Computed values

- 5-fold site of α-AlF$_{3}$(01-12), reaction AlH* + 2 F* → Al vacancy + AlHF2(g) at a top Al atom (originally bonded to 5 F), surface unit cell of 1.92 nm²: HSE06-D3(BJ)//r2SCAN+rVV10 (remark: not checked against measurements; a state may be metastable) energy required for desorption of the etch product 4.57 eV
- Cl-terminated (-111) surface of monoclinic HfO$_{2}$ with 9.2 Cl atoms per nm², reaction Hf(N2H4)2* + 4 Cl* → Hf vacancy + HfCl4(N2H4)2(g) at a top Hf atom (originally bonded to 4 O and 3 Cl), surface unit cell of 1.31 nm²: ωB97M-V//r2SCAN+rVV10 (remark: not checked against measurements; includes the strain of a crowded layer; may include a rearrangement of the surface) energy required for desorption of the etch product 2.41 eV
- amorphous Al$_{2}$O$_{3}$ with an unpassivated surface, reaction Al(CF3COO)3* + 3 H* (on O) → Al vacancy holding 3 H + Al(CF3COO)3(g) at a top Al atom (originally bonded to 3 O), surface unit cell of 1.11 nm²: rev-vdW-DF2//r2SCAN+rVV10 (remark: not checked against measurements; crowded by its periodic images; one patch of a glass that a learned potential made) energy required for desorption of the etch product 4.52 eV